First-principles data

irarsite (IrAsS) (P213, no. 198)
functional: r²SCAN
volume per atom: 16.4 Å^3/atom

ZrTe4 (P4/mcc)
functional: r2SCAN+rVV10
volume per atom: 31.5 Å^3/atom